First-principles data

Sn2Pt2S6TeSe (space group Cm) by r2SCAN+D3(BJ) => formation energy referenced to the P3m1 phases of SnPtS3Se and SnPtS3Te -1.031 meV/atom